Vanadium on the Al site in aluminum arsenide (AlAs) (total magnetic moment 2 μB for q = 0 and 3 μB for q = -1) was studied in r2SCAN + one-dimensional multiphonon theory with HSE06 coupling (remark: from an extrapolated curve; such values missed their lab check badly, and real capture can be far faster), where its σ$_{n}$ (direct multiphonon, 300 K, q = 0) equals 8.9e-15 cm².
the aqueous cleavage of the Zr-O bond of Zr(OH)3-OZr(OH)3 (a cluster model of ZrO2) by water (1 further explicit water, in pure water, hydrolysis) was studied in r2SCAN-D4/SMD//B3LYP-D4 (remark: this method missed its lab check; the metal has fewer neighbors than in many solids, so may react far more easily than its film; the metal may hold too few waters; ωB97M-V's barriers on metals are below measured ones; forms with a further bridge, which can be much lower, were left out), where its activation free energy at 25 °C (largest rise from the reactants or any earlier minimum) equals 49.2 kJ mol⁻¹ and its log10 of the pseudo-first-order Eyring rate constant per bond in s⁻¹ at 25 °C in pure water equals 4.2.
Nb$_{\mathrm{Al}}$ in nickel monoaluminide (NiAl) in Pm$\bar{3}$m, #221 (Δμ$_{i}$ ≤ 0 and vacancy E$_{f}$ ≥ 0 as the only bounds on the rich limits, no limits from other compounds) was studied in PBEsol on r2SCAN geometries (remark: not checked against measurements), where its solution energy of Nb under Ni-rich conditions, relative to bulk Nb equals 0.17 eV and its solution energy of Nb under Al-rich conditions, relative to bulk Nb equals 1.29 eV.
grain boundary diffusion of Bi along the Σ5 (210)[001] symmetric tilt grain boundary in fcc Cu was studied in RPBE (remark: the same calculation in r2SCAN missed its lab check), where its substitutional Bi energy relative to the most stable Bi site there equals 0.47 eV, its energy of the Bi–vacancy pair on the Cu lattice sites above the Bi ground-state configuration there equals 0.00 eV and its ΔE$_{int}$ for Bi (interstitial or interstitialcy, relative to the most stable Bi state there) equals 0.57 eV.
Within HSE06-D3(BJ)//r2SCAN+rVV10, the reaction MnI* + Cl* + HI(g) → MnI2* + HCl(g) at a top Mn atom (originally bonded to 5 Cl) on (10$\bar{1}$4) MnCl$_{2}$ surface (1.58 nm² surface cell) (remark: not checked against measurements) is found to have a ΔE$_{rxn}$ for the ligand-uptake step of -0.24 eV.
Ir$_{\mathrm{Zr}}$ in monoclinic zirconia in P2$_{1}$/c, #14 (total magnetic moment 0 μB for q = -1 and 1 μB for q = -2) was studied in DD-r2SCAN (remark: a lower electronic state was found; one charge is never the lowest (negative U); one vibration describes it poorly; such values missed their lab check), where its Huang–Rhys factor in charge state -1, starting from the geometry of charge state -2 equals 110, its effective harmonic phonon energy of the q = -1 potential energy curve in the -1/-2 configuration coordinate diagram equals 26 meV and its effective harmonic phonon energy of the q = -2 potential energy curve in the -1/-2 configuration coordinate diagram equals 17 meV.
The reaction W-O + HF → W-F + H-O of one molecule with one W-O bond in WO$_{3}$ glass (for one representative 1.93 Å W–O bond, attacked W coordinated by 6 O, leaving O by 2 W, W–O–W angle 109°) was studied in rev-vdW-DF2 on r2SCAN+rVV10 geometries (remark: not checked against measurements; a learned potential made the glass; its cells are open ones, with large voids; the search is unsure in glasses with a metal), where its relative energy ΔE of the reactant complex (free gas + empty glass = 0) equals -0.40 eV.
A Si atom (bonded to N and 3 C) of intact adsorbed SiMe3(NMe2) on bare (110)-oriented tantalum surface (adsorbate coverage of 0.81 per nm²) was studied in PBEsol ΔSCF on r2SCAN+rVV10 geometries (remark: not checked against measurements), where its core-level Si 2p3/2 binding-energy shift (relative to Si bonded to N and 3 C in gaseous SiMe3(NMe2), after adding the adsorbate-free surface's work function) equals 0.29 eV.
the Hf(NH$_{3}$)F$_{3}$* fragmentation step giving HfF$_{3}$* + NH$_{3}$* on a HfN(100) slab with an Hf/N mixed termination was studied in r2SCAN+rVV10//rev-vdW-DF2 (remark: the same calculation in rev-vdW-DF2 missed its lab check), where its forward barrier E$_{a}$,fwd, referenced to the adsorbed reactant equals 0.67 eV.
Within r2SCAN, vacancy-mediated migration of Ti in iridium oxide (IrO$_{2}$) in P4$_{2}$/mnm, #136 (Ir sublattice, paired with V_Ir, rich limits at the elemental references or the onset of spontaneous vacancy formation, other compounds not considered) (remark: this method missed its lab check; a lower path may be missing; diffusion in real samples may be far faster) is found to have a diffusion activation energy at the equilibrium vacancy concentration under Ir-rich conditions of 8.61 eV and a diffusion activation energy at the equilibrium vacancy concentration under O-rich conditions of 5.75 eV.
Within harmonic transition-state theory on RPBE//rev-vdW-DF2, CH$_{3}$CC* → CH$_{2}$CC* + H* on Al/Cu-terminated θ-CuAl$_{2}$(101) is found to have a log₁₀ of the forward rate constant k$_{f}$ (s⁻¹) at 200 °C of 0.2, a log₁₀ of the forward rate constant k$_{f}$ (s⁻¹) at 300 °C of 2.4, a log₁₀ of the forward rate constant k$_{f}$ (s⁻¹) at 400 °C of 3.9 and a log10 k$_{b}$ (s⁻¹ per site, unit coverages) at 300 °C of 3.9.
Within r2SCAN, an O atom (bonded to 1 In, 1 Ga and 1 Zn; 3.71 Å from the defect) at interstitial H (charge -1; as H on metal; nearest metals In at 1.8 Å, Ga at 1.9 Å, Ga at 2.3 Å, In at 2.6 Å and Ga at 3.7 Å) in amorphous In-Ga-Zn-O (In:Ga:Zn = 3:2:1) (remark: such values missed their lab check; a learned potential made the glass; usually not the lowest form at this charge; includes a lasting rearrangement of the glass) is found to have a ¹⁷O QCC (C_Q) of 2.26 MHz and a quadrupolar asymmetry parameter η$_{Q}$ of 0.39.
the reaction Ir(MeCp)(cod)* + O* → Ir(cyclo[CH2CH2CHCHCH2CHCHCH])(MeCp)* + OH* on Ir(100) (cod: 1,5-cyclooctadiene) was studied in harmonic transition-state theory on r2SCAN+rVV10//rev-vdW-DF2 (remark: the same calculation in rev-vdW-DF2 missed its lab check on barriers; an adsorbate's ring lies on the surface, and has nearly left its metal; close to its periodic image, so may depend on the cell's size), where its log10 k$_{b}$ (s⁻¹ per site, unit coverages) at 300 °C equals -28.7.
the reaction NH3* → NH2* + H* on Ru(0001) precovered with 6.9 Cl per nm² (1.02 nm² cell) was studied in harmonic transition-state theory on rev-vdW-DF2 (remark: this method missed its lab check on clean surfaces' barriers), where its log₁₀ of the forward rate constant k$_{f}$ (s⁻¹) at 200 °C equals -2.4, its log₁₀ of the forward rate constant k$_{f}$ (s⁻¹) at 300 °C equals 0.4, its log₁₀ of the forward rate constant k$_{f}$ (s⁻¹) at 400 °C equals 2.5, its log10 k$_{b}$ (s⁻¹ per site, unit coverages) at 300 °C equals 6.0 and its log10 of the probability of reaction per impinging gas molecule at 300 °C, provided the layer does not block it equals -6.8.
Within DD-r2SCAN, C$_{\mathrm{B}}$-C$_{\mathrm{N}}$ in zinc-blende boron nitride (lowest formation energy configuration for each q) (remark: not checked against measurements) is found to have a relaxation volume in charge state +1 with the Fermi level at the valence band maximum of 0.7 Å^3, a V$_{rel}$ (q = +1, E$_{F}$ = CBM) of 1.3 Å^3, a lower bound over defect orientations of the formation energy change per unit tensile biaxial strain in the (001) plane, charge +1, Fermi level at VBM of -64 meV/%, a biaxial strain coefficient of the defect formation energy ((001) plane, tensile positive), highest value over all orientations, charge state +1, Fermi energy at the valence-band edge of -13 meV/%, a strain derivative of the defect formation energy for uniaxial stress along [110] (tensile strain positive), charge state +1, E$_{F}$ at the VBM, minimum over defect orientations of -33 meV/% and a strain coefficient of the formation energy (tension positive) for uniaxial loading along [110] with free lateral relaxation, most positive over orientations, charge +1, Fermi level at E$_{V}$ of 6 meV/%.
Si$_{2}$Cl$_{6}$* → 2 SiCl$_{3}$* on Nb-precovered, Si-terminated NbSi$_{2}$(10$\bar{1}$2) (16.9 Nb nm⁻²) (surface cell area 1.53 nm²) was studied in r2SCAN+rVV10//rev-vdW-DF2 (remark: the same calculation in rev-vdW-DF2 missed its lab check on clean surfaces' barriers; the surface itself rearranges; the layer rearranges into a lower form than its reference; the layer is metastable; the clean surface's value is doubtful; only an estimate, as no saddle converged; a reactant or product has no intact minimum), where its ΔE$_{TS}$ relative to the clean surface (gas-phase reference for both) equals -1.64 eV.
the gas-phase ion-pair formation e⁻ + LaCl2(OEt) → LaCl(OEt)⁺ + Cl⁻ + e⁻ was studied in r2SCAN-D4//ωB97X-D3(BJ) (remark: not checked against measurements), where its 0 K thermochemical threshold energy equals 6.94 eV.
Within RPBE//r2SCAN+rVV10, the etch step (*NH)2(*O)SiF + HF(g) + NH3(g) → (*NH)2SiF2 + *OH + NH3(g) (HF breaking the Si-O back bond, with NH3 as the proton's relay) on amorphous Si$_{2}$N$_{2}$O surface bearing 1.7 NH$_{2}$ groups, 3.4 OH groups and 3.4 NH groups per square nanometer (Si site with initial bond lengths Si–F 1.59 Å, Si–O 1.64 Å, Si–N 1.69 and 1.71 Å, 1.64 Å bond cleaved, 1.18 nm² cell) (remark: r2SCAN+rVV10 missed its lab check on barriers; its edge-sharing tetrahedra may be unusually reactive; one patch of a glass that a learned potential made; one site of one small amorphous model; the surface is metastable, as it has a lower form) is found to have an energy of the transition state with respect to the infinitely separated reactants of 0.65 eV and an energy barrier for the back reaction from the adsorbed product complex of 0.91 eV.
Within G0W0@ωB97X-D3(BJ)//ωB97X-D3(BJ), gaseous RhF(OH) (name: fluoro(hydroxo)rhodium) (remark: not checked against measurements) is found to have a binding energy of the occupied level numbered 7 from the HOMO, degenerate sets counted once of 12.4 eV, a binding energy of the occupied level numbered 8 from the HOMO, degenerate sets counted once of 13.5 eV, a binding energy of the occupied level numbered 9 from the HOMO, degenerate sets counted once of 13.8 eV, a binding energy of the occupied level numbered 10 from the HOMO, degenerate sets counted once of 14.8 eV, a binding energy of the occupied level numbered 11 from the HOMO, degenerate sets counted once of 15.2 eV and a binding energy of the occupied level numbered 12 from the HOMO, degenerate sets counted once of 15.5 eV.
A Ga atom (neighbours O at 1.84, 1.87, 1.92, 1.97 and 2.06 Å; nearest metal Ga at 2.76 Å; 4.27 Å from the defect) at interstitial H (charge 0; as unbonded H; nearest metals Zn at 2.4 Å, Ga at 2.6 Å, Ga at 2.7 Å, Ga at 2.7 Å and Ga at 2.8 Å) in amorphous gallium-zinc oxide (5:1 Ga:Zn) was studied in r2SCAN (remark: a learned potential made the glass; this method's Ga and In couplings were 30 to 70% too small in two measured radicals; the isotropic part lacks core polarization; this form is never the stable one in HSE06), where its a$_{iso}$ for ⁶⁹Ga equals 27.7 MHz, its smallest-magnitude principal value of the ⁶⁹Ga hyperfine tensor equals 25.8 MHz, its principal ⁶⁹Ga hyperfine coupling constant of intermediate magnitude equals 25.8 MHz and its largest-magnitude principal value of the ⁶⁹Ga hyperfine tensor equals 31.5 MHz.
Within r2SCAN+rVV10, the ligand transfer F* + SiCl2(CH3)2 → Cl* + SiFCl(CH3)2, which hands Cl to a top Sc atom (originally bonded to 5 F) on ScF$_{3}$(100) slab at its fivefold-coordinated site (1.62 nm² surface cell) (remark: not checked against measurements) is found to have an energy of the most strongly bound state found relative to the separated reactants of -1.58 eV and a reaction energy from the most strongly bound state found to the separated products of 1.15 eV.
Within r2SCAN+rVV10, Ta substituting for Si at the coincidence interface of Si-terminated CoSi$_{2}$(111) with two sheets of graphene (substitution at the most compressed Si site, coverage one solute per 1.10 nm², 3:7 surface-cell coincidence, twist 10.9°, graphene strained 0.1%/0.1%) (remark: not checked against measurements; an idealized interface, with no sites tried inside the graphene) is found to have a solute segregation energy, referenced to a substitutional site in bulk CoSi$_{2}$ (negative values favour segregation) of -0.29 eV.
The reaction O-H* + Ta(NMe2)5 → O-Ta(NMe2)4* + HNMe2 (first ligand exchange) on Si(100)-(2×1) with one Si–OH and one Si–H on every dimer (same-side OH ordering along the row) (1.18 nm² supercell) was studied in HSE06-D3(BJ)//r2SCAN+rVV10 (remark: its k-points omit Γ, so the gap may be too wide), where its E$_{LUMO}$ − E$_{vac}$ of the slab after reaction, with any gaseous byproduct removed equals -2.70 eV.
A loss peak (mostly the O-H stretch of hydrogen-bonded OH bonded to two Hf) in the infrared difference spectrum (after less before, reacting groups only, field normal to the surface, 20 cm-1 line width) of the step N-H* + HfCl4 → N-HfCl3* + HCl on aminated monoclinic HfO$_{2}$(001) with 3.8 bridging NH$_{2}$ and 3.8 bridging OH per nm² (cell area 1.1 nm²) was studied in r2SCAN+rVV10 (remark: such values missed their lab check in r2SCAN+rVV10; the product may have lower forms), where its harmonic vibrational frequency equals 3070 1/cm.